Calculated properties

r²SCAN run on ScAl3 (Pm-3m, No. 221), L1_2 structure, uniaxial strain normal to (110), lateral lattice fixed finished: ΔV/V0 at 1.2% tensile strain = 1.2 %, ΔV/V0 at 3% tensile strain = 3.0 %, ΔV/V0 at 6% tensile strain = 6.0 %, ΔV/V0 at 9% tensile strain = 9.0 %, ΔV/V0 at 12% tensile strain = 12.0 %, ΔV/V0 at 15% tensile strain = 15.0 %
r²SCAN run on BN (P63mc, No. 186), wurtzite, uniaxial tension along [2-1-10], all other stress components relaxed (remark: past the first instability in r2SCAN) finished: ΔV/V0 at 17.5% tensile strain = 14.1 %, ΔV/V0 at 20% tensile strain = 16.2 %, ΔV/V0 at 22.5% tensile strain = 18.3 %, ΔV/V0 at 25% tensile strain = 20.4 %, ΔV/V0 at 27.5% tensile strain = 22.6 %
r²SCAN run on Ge3N4 (P63/m, No. 176), β-Si3N4 prototype, stretched along [10-10] with all other strains free to relax finished: ΔV/V0 at 15% tensile strain = 6.2 %, ΔV/V0 at 17.5% tensile strain = 7.3 %, ΔV/V0 at 20% tensile strain = 8.4 %, ΔV/V0 at 22.5% tensile strain = 9.8 %
PBEsol run on Co (P63/mmc), in biaxial tension in (0001), equal strains in the plane, free along its normal finished: relative volume change at 12% biaxial strain = 15.8 %, relative volume change at 14% biaxial strain = 17.8 %, relative volume change at 16% biaxial strain = 19.2 %
PBEsol run on FeCo (Pm-3m, No. 221), fully relaxed (110)[001] shear deformation finished: relative volume change at 1.4% shear strain = 0.0 %, relative volume change at 3.5% shear strain = 0.1 %, relative volume change at 7% shear strain = 0.4 %, relative volume change at 10.5% shear strain = 0.8 %, relative volume change at 14% shear strain = 1.4 %, relative volume change at 17.5% shear strain = 2.1 %
r²SCAN run on Cu (Fm-3m, No. 225), ordered Ge-for-Cu substitution (1 per 16 Cu sites), neutral Cu15Ge cell of space group Im-3m, uniaxial tension along [110], other stress components relaxed finished: ΔV/V0 at 8.8% tensile strain = 1.4 %, ΔV/V0 at 10% tensile strain = 1.3 %
r²SCAN run on CuAl2 (I4/mcm), C16 structure, in tension along [110], other stresses relaxed (remark: the structure may change to another form before the highest stress; past the first instability in r2SCAN) finished: ΔV/V0 at 15% tensile strain = 7.1 %, ΔV/V0 at 17.5% tensile strain = 8.1 %, ΔV/V0 at 20% tensile strain = 9.2 %, ΔV/V0 at 22.5% tensile strain = 10.6 %, ΔV/V0 at 25% tensile strain = 11.7 %, ΔV/V0 at 26.2% tensile strain = 12.2 %
r²SCAN run on HfC (Fm-3m, No. 225), fully relaxed (111)[11-2] shear deformation finished: relative volume change at 1.4% shear strain = 0.0 %, relative volume change at 3.5% shear strain = 0.1 %, relative volume change at 7% shear strain = 0.4 %, relative volume change at 10.5% shear strain = 1.0 %, relative volume change at 14% shear strain = 1.8 %, relative volume change at 17.5% shear strain = 2.7 %
r²SCAN run on Ru (P63/mmc, No. 194), ordered Ge-for-Ru substitution (1 per 16 Ru sites), Ru15Ge (P-6m2), uncharged cell, stretched in the [0001] direction with all other strains free to relax (remark: run without spin, though a magnetic state lies lower at the highest stress) finished: ΔV/V0 at 1% tensile strain = 0.5 %, ΔV/V0 at 2.5% tensile strain = 1.3 %, ΔV/V0 at 5% tensile strain = 2.7 %, ΔV/V0 at 7.5% tensile strain = 4.2 %, ΔV/V0 at 8.8% tensile strain = 4.9 %, ΔV/V0 at 10% tensile strain = 5.7 %
r²SCAN run on Ge (Fd-3m), ordered alloy with P on 1 of 16 Ge sites, neutral Ge15P cell of symmetry F-43m, in shear on (111) along [11-2], other stresses relaxed finished: relative volume change at 42% shear strain = -5.8 %, relative volume change at 45.5% shear strain = -6.8 %
r²SCAN run on Mo (Im-3m, No. 229), ordered Zn-for-Mo substitution (1 per 16 Mo sites), charge-neutral Mo15Zn cell with Pm-3m symmetry, uniaxial tensile loading along [100], all other stress components relaxed to zero finished: ΔV/V0 at 15% tensile strain = 4.7 %
r²SCAN run on GaSb (F-43m), in tension along [110], other stresses relaxed finished: ΔV/V0 at 25% tensile strain = 6.4 %, ΔV/V0 at 27.5% tensile strain = 4.8 %
r²SCAN run on AlN (P63mc), ordered alloy with C on 1 of 8 Al sites, wurtzite structure, neutral Al7CN8 cell of symmetry Cm, in tension along [0001], other stresses relaxed (remark: the cell distorts with no load, and only one orientation of that was followed) finished: ΔV/V0 at 12.8% tensile strain = 8.7 %, ΔV/V0 at 13.1% tensile strain = 8.9 %, ΔV/V0 at 13.4% tensile strain = 9.2 %, ΔV/V0 at 13.8% tensile strain = 9.6 %
r²SCAN run on BaF2 (Fm-3m, No. 225), fluorite lattice, pulled along [110], free to deform laterally and in shear finished: ΔV/V0 at 1% tensile strain = 0.4 %, ΔV/V0 at 2.5% tensile strain = 0.9 %, ΔV/V0 at 5% tensile strain = 2.0 %, ΔV/V0 at 7.5% tensile strain = 3.1 %, ΔV/V0 at 10% tensile strain = 4.3 %, ΔV/V0 at 12.5% tensile strain = 5.7 %
r²SCAN run on TiSi2 (Cmcm, No. 63), C49 structure, axes a < c < b, uniaxial tension along [001], other stresses relaxed (remark: past the first instability in r2SCAN) finished: ΔV/V0 at 15% tensile strain = 8.1 %, ΔV/V0 at 17.5% tensile strain = 9.4 %, ΔV/V0 at 20% tensile strain = 10.5 %, ΔV/V0 at 22.5% tensile strain = 11.3 %
r²SCAN run on GaAs (F-43m, No. 216), ordered Cd-for-Ga substitution (1 per 8 Ga sites), F-43m Ga7CdAs8 cell, zero net charge, (111)[11-2] shear deformation with all other strains free to relax finished: relative volume change at 42% shear strain = -4.7 %, relative volume change at 45.5% shear strain = -5.6 %